First-principles data

We ran DFT-PBEsol on substitutional cobalt on the silicon site (Co_Si) in RuSi (No. 221) and found that its local magnetic moment of the Co defect atom along the cell's is 1.55 μB. When cobalt on a lattice site (Co_Ta) in Ta (No. 229) is calculated with DFT-PBEsol (remark: it's magnetic in only some functionals), the local magnetic moment of the Co defect atom along the cell's is 0.00 μB. We ran DFT-PBEsol on Co on Si's site in ZrSi2 (Cmcm) (the 4c Si site whose nearest neighbor is Si at 2.39 Å) (remark: it's magnetic in only some functionals) and found that its local magnetic moment of the Co defect atom along the cell's is 0.00 μB.